Formula, Symmetry, Case, Theory, Remark, Result
germanium-I, -, "substitutional Bi impurity paired with a substitutional P impurity (Bi_Ge–P_Ge), at the measured lattice, charge +1, spin 1/2, about Cs symmetry, nucleus: Bi with 3 Ge at 2.70 Å and 1 P at 2.76 Å, part of the defect, 2.76 Å from the atom with the most spin", r²SCAN on HSE06 geometries, this charge is never the stable one, spin-up minus spin-down electron count in the atom's Voronoi cell 0.108 electrons
As vacancy with added NH near the interface of Al2O3 on cation-terminated In0.5Ga0.5As(001), -, "2.0 Å into the In0.5Ga0.5As from interface 1, its upper cation-terminated (001) face against Al2O3", hybrid DFT (HSE06), one site in one model, M_tot (spin) for charge state -1 0.00 μB
zinc orthostannate, P4122, substitutional Ir on the Sn site (Ir_Sn), r²SCAN with HSE06 band edges, -, zero-phonon line for hole capture in charge state 0 1.74 eV; Franck-Condon shift dFC for capture of a hole by a center of charge 0 0.63 eV; mean phonon energy of the q → q + 1 hole-capture transition with q = 0 64 meV; lower-bound estimate of the Huang–Rhys parameter S for hole trapping in charge state 0 9.9; classical nonradiative hole-trapping barrier (defect charge 0 before capture) 0.49 eV; photoluminescence linewidth at 300 K for recombination of a valence-band hole with the defect in charge state 0 0.51 eV
wurtzite Al0.75Sc0.25N(0001) film sandwiched between two V(110) electrodes under short-circuit boundary conditions, -, "8 cation planes thick, ordered alloy with zigzag chains of the rarer cation, bcc V strained to fit the film, single domain, planes counted from the interface that the polarization points away from", r²SCAN+rVV10, not checked against measurements; the electrode is strained by up to 5.3%; an interface reacted, "layer-projected DOS at the Fermi energy, cation layer 7 0.015 per eV per cation; layer-projected DOS at the Fermi energy, cation layer 8 0.061 per eV per cation"
(001)-oriented polar orthorhombic Hf0.5Zr0.5O2 (space group Pca2_1) between short-circuited titanium-terminated TiN(111) electrodes, -, "8 cation planes thick, ordered alloy, rock-salt TiN strained to fit the film, abrupt single-domain model, polarization counted from cubic fluorite, with 1 O removed for each outermost cation at its top interface, polarized away from the top interface", RPBE on r²SCAN+rVV10 geometries, the same calculation in HSE06 missed its lab check; the film became distorted at an interface, φBn at the interface where P points from the film into the electrode 0.36 eV
wurtzite AlN, P63mc, "C on N's site next to a vacancy of Al, net spin 1 μB at charge +3 and 0 μB at charge +2", DFT (r2SCAN), it has rearranged away from the named sites; the same atoms are lower as another defect; an unsure charge correction; such values missed their lab check, "relaxation energy in charge state +3, from the equilibrium geometry of charge state +2 0.75 eV; Huang–Rhys S of the final charge state +3 after a vertical transition at the geometry of charge state +2 16; effective mode energy in charge state +3, one-dimensional +3/+2 configuration coordinate 38 meV; relaxation energy in charge state +2, from the equilibrium geometry of charge state +3 1.14 eV; Huang–Rhys S of the final charge state +2 after a vertical transition at the geometry of charge state +3 22; effective mode energy in charge state +2, one-dimensional +3/+2 configuration coordinate 48 meV"
SnS-type PbSnSeTe monolayer with Sn and Se on top and Pb and Te on the bottom, -, "polar displacement along the zigzag axis, polar-form lattice", r²SCAN+rVV10, not checked against measurements, energy difference ΔE relative to the polar phase 72.26 meV per 4-atom cell
CH3CH2OH* + O* → CH3CH2O* + OH* over Mo(110) at an O precoverage of 10.7 per nm², -, surface cell area 1.12 nm², harmonic transition-state theory on optB88-vdW//rev-vdW-DF2, "the same calculation in rev-vdW-DF2 missed its lab check on clean surfaces' barriers; the layer has a lower arrangement that the search missed; the layer rearranges into a higher form than its reference, and a lower one may exist", "200 °C forward rate constant per site at unit coverages, log10(k/s⁻¹) 6.7; 300 °C forward rate constant per site at unit coverages, log10(k/s⁻¹) 7.7; 400 °C forward rate constant per site at unit coverages, log10(k/s⁻¹) 8.4; base-10 logarithm of the per-site reverse rate constant in s⁻¹ at 300 °C and unit coverages 2.3"
SiO2 on the polar faces of GaN, -, "N vacancy (charge +1; 3.9 Å into the GaN from the interface at the Ga face (0001) of GaN; nearest its centre are Ga at 1.9 Å, Ga at 1.9 Å and Ga at 2.0 Å) in a stack", PBEsol on HSE06 geometries, atoms' shifts narrowly missed their lab check; one small model of the interface, mean initial-state N 1s core-level shift (CLS) in binding energy due to the defect for 2 atoms at 3.2 Å from its centre (higher in value of 2 inequivalent sets there) 0.55 eV; defect-induced initial-state Ga 2p core-level shift for one atom 3.2 Å from the defect center 0.40 eV; defect-induced initial-state N 1s core-level shift for one atom 3.3 Å from the defect center 0.56 eV
amorphous GaZnO_x (Ga/Zn = 2/1), -, "O atom (bonded to 3 Ga at 1.89 to 2.00 Å), undefected host, quenched structure no. 7", HSE06 on r²SCAN geometries, such values missed their lab check; a learned potential made the glass, ¹⁷O quadrupolar coupling constant C_Q 5.88 MHz
amorphous GaZnO_x (Ga/Zn = 1/1), -, "Zn atom (bonded to 3 O and 1 H; to 3 O without the defect; 1.70 Å from the defect) at an O vacancy with one H 2.8 Å away (charge -1; as H on metal; the missing O was bonded to 2 Ga and 1 Zn; the metals nearest to the vacant site are Ga at 1.5 Å, Zn at 1.9 Å, Ga at 2.1 Å, Zn at 3.3 Å and Ga at 3.4 Å)", LAK on r²SCAN geometries, such values missed their lab check; a learned potential made the glass; metals trap two of the electrons, electric quadrupole interaction constant C_Q(⁶⁷Zn) -19.3 MHz
rhodium aluminide, Pm-3m, "vacancy-mediated Zn diffusion, on the Rh sublattice, in a pair with one Rh vacancy", PBEsol on r²SCAN geometries, not checked against measurements, "vacancy–solute binding energy, positive for attraction 0.14 eV"
dissociation of adsorbed SiN(CH3)2 into adsorbed N(CH3)2 and Si on Co/Si-terminated CoSi2(110), -, -, optB88-vdW//rev-vdW-DF2, not checked against measurements, ΔEr (each adsorbed species calculated separately) -0.02 eV
Ga on Ti's site in amorphous Ti47N33O20, -, mean over sites, DFT (r2SCAN), not checked against measurements; a learned potential made the glass; some hops don't start from their lowest state; only 2 sites gave a value; sites were chosen for an easy hop of the host's atom, binding energy of the solute–V_Ti pair at neighbouring sites (positive = bound) 0.15 eV; barrier to jump into a neighbouring Ti vacancy 0.26 eV; vacancy-hop activation energy relative to Ti self-diffusion (migration barrier difference minus binding energy) -0.82 eV
W-site Al paired with a neighbouring S vacancy in free-standing ML 2H-WS2, -, -, r²SCAN+rVV10, "a lower bound, as the guest's own compounds aren't counted; not checked against measurements", "formation energy of the neutral defect under W-rich conditions, with μ_Al referenced to fcc Al 3.59 eV; formation energy of the neutral defect under S-rich conditions, with μ_Al referenced to fcc Al 2.32 eV"
"β-Si3N4(10-10) (NH2: 4.5 nm⁻², NH: 4.5 nm⁻²)", -, "band of the symmetric N-H stretch of NH2 bonded to Si (2 modes per cell) at the reacting site after the step N-H* + HfCl4 → N-HfCl3* + HCl, cell area 1.3 nm²", DFT-PBEsol, the product may have lower forms, mean bond distance of the stretching bonds 1.021 Å
"Ru(0001), with a quarter layer of O in hcp hollows (2×2)", -, "gain peak (mostly the C-C stretch of CH bonded to two C and Pt; the 2nd highest in wavenumber of 3 such) in the infrared difference spectrum (after less before, reacting groups only, field normal to the surface, 20 cm-1 line width) of the step Pt(MeCp)Me3 → Pt(MeCp)Me2* + Me*, 1.0 nm² cell", r²SCAN+rVV10, not checked against measurements; the product may have lower forms, "increase in IIR per cell, reported as one line of the same peak amplitude 1.6 km/mol"
o-hafnia, Pca21, "substitutional Sc on the Hf site paired with substitutional Ta on the Hf site (Sc_Hf–Ta_Hf), charge +1, spin 1/2, about C1 symmetry, nucleus: Hf with 7 O at 2.01 to 2.24 Å, 2.24 Å from the atom with the most spin", hybrid DFT (HSE06), the electron may be partly the host's own, spin-up minus spin-down electron count in the atom's Voronoi cell -0.012 electrons; p contribution to the site's PAW-sphere spin magnetisation -0.001 electrons; d-orbital spin population in the atom's PAW sphere -0.012 electrons
hydroxylated monoclinic ZrO2(001) (bridging OH density 7.5 nm⁻²), -, "band of the skeletal bend at Mo bonded to Cl and five O (mixed with the antisymmetric Zr-O stretch of O bonded to Mo and two Zr; one mode per cell) at the reacting site after the step O-H* + MoO2Cl2 → O-MoO2Cl* + HCl, cell area 1.1 nm²", DFT-PBEsol, "not checked against measurements; the product may have lower forms; less sure, as it couples to atoms that were held; rough, from few k-points", "infrared band strength per cell, summed over the two in-plane axes 800 km/mol"
Ba-doped polar orthorhombic ZrO2 (Pca2₁) with Ba on 6.25% of cation sites and charge-compensating vacancies on 3.12% of O sites, -, "coherent with the (111) plane of the polar phase at +2% biaxial strain, in its own most stable orientation, one SQS supercell (Zr30Ba2O62)", DFT-PBEsol, not checked against measurements; the polar phase is strongly distorted; the best-oriented polar phase is strongly distorted, energy referenced to the polar Pca21 film 0.0 meV per formula unit
"cubic ZnS:Br (F-43m) with Br_S on 1.56% of S sites, 4.0×10²⁰ cm⁻³", -, "periodically doped with neutral impurities, r2SCAN cell parameters from before doping, excluding SOC", DFT (r2SCAN), not checked against measurements, EV(doped) − EV(undoped) with the host cores aligned -0.020 eV; unfolded weight at the valence band edge Ev 97 %; Br share of the VB edge 0.3 %; EC(doped) − EC(undoped) with the host cores aligned -0.038 eV; retained spectral weight at the conduction band minimum (CBM) 99 %; CBM weight on Br 0.7 %
"bare cubic TaN(100), distorted", -, "surface Ta atom (bonded to 5 N, and to S of the adsorbate; 0.6 Å below the adsorbate-free surface's top heavy atom) beside intact adsorbed BuSH, coverage 0.65 per nm²", PBEsol ΔSCF on r²SCAN+rVV10 geometries, "its lab check passed, but had no case like this; the thin slab distorts; the surface is metastable, as it has a lower form; the slab is probably too thin, so it may be 0.4 eV off; its calibration, in a metal, may not carry over", "Ta 4f7/2 core-level binding energy (CLBE, Fermi-level reference, aligned to one measured peak) 23.67 eV"
"HF cleavage of Si-C in SiF3-CH2F(aq), a cluster model of a low-κ film as made or after plasma", -, "1 M etchant, 3 more waters treated explicitly, associative channel", ωB97M-V/SMD//B3LYP-D4, this method missed its lab check, "overall free-energy barrier ΔG‡ (25 °C, largest climb from the reactants or any earlier minimum, even an off-pathway one) 126.4 kJ/mol; log10 of the reaction rate per bond in 1/s from the Eyring equation at 25 °C with 1 M etchant -9.3; base-10 logarithm of the second-order rate constant per bond in L/(mol·s) from the Eyring equation at 25 °C and infinite dilution -8.0"
adsorbed CO on clean IrO2(110), -, "non-dissociative adsorption, θ = 0.83 nm⁻²", vdW-DF2, the thin slab distorts, shortest C_ads–Ir_surf bond distance 1.90 Å